* NaHCl2 (space group Pnnm): SevenNet-l3i5 (machine-learned potential) mean atomic volume 21.4 Å3/atom